Within PBEsol+D3, the Cd$_2$OSe(100) surface [Pnma] (15.0 Å film) (remark: doubtful: it includes the strain energy of another functional's geometry) is found to have a surface energy of 0.7 J m-2.
The (110) surface of Y3Ru2Ni [P4/mmm] (9.5 Å film) was studied in HSE (remark: doubtful: it includes the strain energy of another functional's geometry), where its surface energy equals 1.7 J m-2.
Within PET-OMAD-S (machine-learned potential), the CaZnSn(10-10) surface [P6$_3$mc] (16.0 Å film) is found to have a surface energy of 1.2 J m-2.
the Nb$_3$N$_2$(0001) surface [R-3c] (10.3 Å film) was studied in r²SCAN, where its surface energy equals 2.6 J m-2.
the Pb$_4$SnSSe$_4$(010) surface [C2/m] (4.3 Å film) was studied in HSE (remark: doubtful: it includes the strain energy of another functional's geometry), where its surface energy equals 0.2 J m-2.
the AgIn$_{12}$Bi$_6$(10-11) surface [R-3] (16.2 Å film) was studied in BEEF-vdW (remark: doubtful: it includes the strain energy of another functional's geometry), where its surface energy equals 0.3 J m-2.
The (100) surface of K2CN2 [C2/m] (10.9 Å film) was studied in PET-MAD-S 1.6 (machine-learned potential), where its surface energy equals 0.5 J m-2.
Within PET-MAD-S 1.6 (machine-learned potential), the HfV$_3$In$_2$C$_2$(11-20) surface [P3m1] (6.1 Å film) is found to have a surface energy of 2.2 J m-2.
The (11-20) surface of NiPtBi2 [P-3m1] (8.5 Å film) was studied in HSE (remark: doubtful: it includes the strain energy of another functional's geometry), where its surface energy equals 0.7 J m-2.
The (10-11) surface of Ag5Al2 [R-3m] (7.5 Å film) was studied in vdW-DF-C09 (remark: doubtful: it includes the strain energy of another functional's geometry), where its surface energy equals 1.4 J m-2.
Within GGA-PBEsol, the Sc$_2$InAl$_2$N$_5$(010) surface [Imm2] (6.6 Å film) is found to have a surface energy of 1.1 J m-2.
Within r²SCAN, the (101) surface of NiAlNO [P4/nmm] (12.5 Å film) is found to have a surface energy of 0.8 J m-2.
Within r²SCAN, the CaY$_3$(11-20) surface [P-6m2] (3.6 Å film) (remark: doubtful: the cells may differ in a second way, such as a distortion that only some of them made, so their differences needn't come from the stated change) is found to have a surface energy of 1.0 J m-2.
Within GGA-PBEsol, the Sr$_4$HgPb$_2$(0001) surface [R-3m] (9.2 Å film) is found to have a surface energy of 0.4 J m-2.
the Na$_2$SrO$_2$(11-20) surface [P-3m1] (5.6 Å film) was studied in TM (remark: doubtful: it includes the strain energy of another functional's geometry), where its surface energy equals 1.0 J m-2.
Within HSE12s+SOC, the (100) surface of SrScPd2Al [I-4m2] (4.3 Å film) (remark: doubtful: it includes the strain energy of another functional's geometry) is found to have a surface energy of 1.0 J m-2.